Simulation summary

With r2SCAN+rVV10, we obtain for C12H12Br2N4O3 (P21) a splitting of the top two valence bands of 0.00 eV. With r2SCAN+U, we obtain for perovskite thulium orthochromite a bulk modulus divided by modulus of rigidity of 1.96, a longitudinal elastic wave velocity (vl) of 6.56 km/s, a shear wave velocity of 3.62 km/s, an average acoustic velocity of 4.03 km/s, a characteristic Debye temperature Θ of 546 K and a theoretical minimum κL of 1.6 W/(m K). With r²SCAN, we obtain for La2Ru5Si4 (Fmmm) an interband part of Im ε(ω) at a photon energy of 0.5 eV of 27, an interband part of Im ε(ω) at a photon energy of 0.75 eV of 33, an interband part of Im ε(ω) at a photon energy of 1 eV of 30, an interband part of Im ε(ω) at a photon energy of 1.25 eV of 27, an interband part of Im ε(ω) at a photon energy of 1.5 eV of 24 and an interband part of Im ε(ω) at a photon energy of 2 eV of 18. Calculations on Sc5Pt4Si6 (Immm) with r²SCAN (remark: metallic, and in good metals electrons carry most of the heat) yield a bulk modulus divided by modulus of rigidity of 1.75, a longitudinal elastic wave velocity (vl) of 5.72 km/s, a shear wave velocity of 3.26 km/s, an average acoustic velocity of 3.62 km/s, a characteristic Debye temperature Θ of 423 K and a theoretical minimum κL of 1.0 W/(m K). Calculations on Mg3Zn2Ga (Cmmm) with r²SCAN yield a spectral width of the hyperbolic regime of 0.00 eV and an interband ε2 averaged over 800–2500 nm of 50. Calculations on HfRh6Ge3P (P-6m2) with r²SCAN yield a bulk elastic modulus of 219 GPa. With r²SCAN, we obtain for Zr4NbNi4P4 (I4/m) a plasma energy of 2.72 eV, a Fermi-surface rms average of vF of 2.44 ×10⁵ m/s, an electrical resistivity times electron MFP of 17.8 ×10⁻¹⁶ Ω m², a lowest Drude plasma frequency of 2.48 eV, a maximum plasma energy ħω_p of 3.13 eV and a product of resistivity and electron mean free path along the most favourable axis of 14.6 ×10⁻¹⁶ Ω m². Calculations on TiTaSnC (P-6m2) with r²SCAN yield an average Ti Bader charge of 1.49 e, an average Ta Bader charge of 1.32 e, an average Sn Bader charge of -0.77 e and an average C Bader charge of -2.04 e. Calculations on lanthanum oxysulfide (La2O2S) (P63/mmc) with r²SCAN yield an elastic shear modulus of 48.6 GPa, a Young's modulus of 126 GPa, a ν of 0.30, a mass density of 5.68 g cm⁻³, a bulk modulus B of 104 GPa and a universal anisotropy factor AU of 0.06. Experiment gives La2O2S (P-3m1) a density of 5730 kg/m³. With r²SCAN, we obtain for Tm4B3C4 (P-1) an interband part of Im ε(ω) at a photon energy of 0.5 eV of 14, an interband part of Im ε(ω) at a photon energy of 0.75 eV of 9.0, an interband part of Im ε(ω) at a photon energy of 1 eV of 7.0, an interband part of Im ε(ω) at a photon energy of 1.25 eV of 6.3, an interband part of Im ε(ω) at a photon energy of 1.5 eV of 6.9 and an interband part of Im ε(ω) at a photon energy of 2 eV of 7.8. With r²SCAN, we obtain for CaZn2Ge2 (P4/nmm) a DOS(EF) of 0.20 per eV per atom. Calculations on LiCdAsS4 (I-4) with r2SCAN+rVV10 yield a V/N of 23.9 Å³ per atom. With r²SCAN, we obtain for MgB2O(OH)6 (P42/n) a shortest H–O distance of 0.97 Å, a shortest B–O distance of 1.45 Å and a shortest Mg–O distance of 2.07 Å. Calculations on PZT 50/50 (Pb2ZrTiO6) (P4mm) with r2SCAN shifted to the HSE06 gap yield a direct optical absorption onset E_onset at 1 μm⁻¹ of 3.96 eV, a calculated absorption onset energy minus bandgap of 0.49 eV, a direct optical absorption onset E_onset at 10 μm⁻¹ of 4.45 eV, a direct absorption coefficient at 589 nm of 0.00 per μm and an ideal solar cell efficiency for a 0.5 μm thick absorber with direct absorption only of 0.0 %. With r²SCAN, we obtain for Fe5Co3 (P2/m) an avg. Bader vol. (Fe) of 11.2 Å³ and an avg. Bader vol. (Co) of 11.8 Å³. Calculations on La2CoGaSn (P4/mmm) with r²SCAN yield a DOS(EF) of 0.48 per eV per atom. Calculations on Cs5PtAu2 (Pbam) with r²SCAN yield a Cs 5p electron count per atom (filled states) of 6.0, a DOS-weighted average of E − EF over occupied Cs 5p states of -10.72 eV, a Pt 5d electron count per atom (filled states) of 9.7, a DOS-weighted average of E − EF over occupied Pt 5d states of -1.97 eV, an Au 5d electron count per atom (filled states) of 9.9 and a DOS-weighted average of E − EF over occupied Au 5d states of -4.31 eV. Calculations on CaAg2NiF6 (Pmmn) with HSE yield a max abs(m) in Ni atomic spheres of 1.76 μ_B. With r²SCAN, we obtain for Sb2O2Se (I4/mmm) a shortest Sb–O distance of 2.25 Å and a shortest Sb–Se distance of 3.19 Å. Calculations on LaPd2Pt (P4/mmm) with r²SCAN yield an interband part of Im ε(ω) at a photon energy of 0.5 eV of 0.12, an interband part of Im ε(ω) at a photon energy of 0.75 eV of 0.33, an interband part of Im ε(ω) at a photon energy of 1 eV of 0.34, an interband part of Im ε(ω) at a photon energy of 1.25 eV of 0.38, an interband part of Im ε(ω) at a photon energy of 1.5 eV of 3.6 and an interband part of Im ε(ω) at a photon energy of 2 eV of 23. Calculations on C12H18Cl2N2O2 (P-1) with r2SCAN+rVV10 yield an elastic modulus c44 of 5.1 GPa, an elastic modulus c55 of 4.0 GPa, an elastic modulus c66 of 10.1 GPa, an elastic modulus c14 of -0.6 GPa, an elastic modulus c15 of 0.5 GPa and an elastic modulus c16 of 2.0 GPa. With r2SCAN+rVV10, we obtain for SmTbGeCl2 (P3m1) a conduction-band effective mass of 0.28 m_e. Calculations on Tl2YNpCl8 (P2/m) with r2SCAN+rVV10 shifted to the HSE06 gap yield a direct optical absorption onset E_onset at 1 μm⁻¹ of 3.69 eV, a calculated absorption onset energy minus bandgap of 0.35 eV, a direct optical absorption onset E_onset at 10 μm⁻¹ of 6.08 eV, a direct absorption coefficient at 589 nm of 0.00 per μm and an ideal solar cell efficiency for a 0.5 μm thick absorber with direct absorption only of 0.7 %. With r²SCAN, we obtain for Pt7InGe2Bi2 (I4/mmm) a plasma energy of 4.60 eV, a Fermi-surface rms average of vF of 5.53 ×10⁵ m/s, an electrical resistivity times electron MFP of 15.0 ×10⁻¹⁶ Ω m², a lowest Drude plasma frequency of 3.11 eV, a maximum plasma energy ħω_p of 5.18 eV and a product of resistivity and electron mean free path along the most favourable axis of 12.2 ×10⁻¹⁶ Ω m². Calculations on CsDyCdTe3 (Cmcm) with r2SCAN+rVV10 yield a bulk modulus divided by modulus of rigidity of 1.51, a longitudinal elastic wave velocity (vl) of 2.65 km/s, a shear wave velocity of 1.57 km/s, an average acoustic velocity of 1.74 km/s, a characteristic Debye temperature Θ of 156 K and a theoretical minimum κL of 0.29 W/(m K). With r²SCAN, we obtain for Sr5(BO3)3Cl (C2221) a band gap pressure coefficient of 57.4 meV/GPa, a calculated volume deformation potential of the band gap aV of -4.51 eV, a calculated dE_g^dir/d ln V of -4.87 eV and a bulk modulus B of 78.6 GPa. Calculations on La2RhAu3Sn4 (P-4m2) with r²SCAN yield a reflectivity (450 nm) of 47 %, a reflectivity (550 nm) of 55 %, a reflectivity (633 nm) of 54 % and a reflectivity (650 nm) of 54 %. With r2SCAN+U, we obtain for ZnNi2O4 (I41/a) a main component Vzz of the EFG tensor at Zn of 0.184 ×10²¹ V/m², an asymmetry parameter of the electric field gradient at Zn of 0.00, an absolute value of eQV_zz/h at the zinc nucleus of 0.544 MHz, a Zn NQR frequency ν_NQR (highest line) of 0.163 MHz, a main component Vzz of the EFG tensor at Ni of -5.05 ×10²¹ V/m² and an asymmetry parameter of the electric field gradient at Ni of 0.21. With r²SCAN, we obtain for Ca3Ni6PtC2 (R-3m) an unscreened intraband plasma energy of 2.10 eV, a negative of the ratio of the real to the imaginary part of the permittivity at 633 nm of 0.01, a solar absorptance of an opaque sample of 46 %, a daylight transmittance of a 10 nm film of 28 %, a spectral width of the hyperbolic regime of 0.00 eV and an interband ε2 averaged over 800–2500 nm of 35. With r2SCAN+U, we obtain for CuAu2F12 (C2/c) a main component Vzz of the EFG tensor at Cu of -28.5 ×10²¹ V/m², an asymmetry parameter of the electric field gradient at Cu of 0.03, an absolute value of eQV_zz/h at the copper nucleus of 152 MHz and a Cu NQR frequency ν_NQR (highest line) of 75.8 MHz. Calculations on Mg3Rh3Ga2 (Immm) with r²SCAN yield a reflectivity (450 nm) of 47 %, a reflectivity (550 nm) of 54 %, a reflectivity (633 nm) of 56 % and a reflectivity (650 nm) of 56 %. Calculations on TaNbMn4 (F-43m) with r²SCAN yield a bulk elastic modulus of 110 GPa.